DFT results

Within GGA-PBEsol, CsKPbF6 (space group P3m1) (remark: doubtful) is found to have a directional harmonic mean hole mass ⟨1/m_h*⟩⁻¹ of 6.014 m_0. CdMg3ZnS2Te3 (space group Cm) was studied in r2SCAN+rVV10, where its directional harmonic mean hole mass ⟨1/m_h*⟩⁻¹ equals 0.630 m_0 and its energy relative to the composition-weighted average of CdZn4S2Te3 and CdMg4S2Te3 in their Cm forms equals 37.35 meV/atom. Cu2MgSiS3Te (space group Cm) was studied in HSE (remark: doubtful), where its directional harmonic mean hole mass ⟨1/m_h*⟩⁻¹ equals 0.760 m_0. RbCsO (space group F-43m) was studied in vdW-DF-cx, where its directional harmonic mean hole mass ⟨1/m_h*⟩⁻¹ equals 2.171 m_0.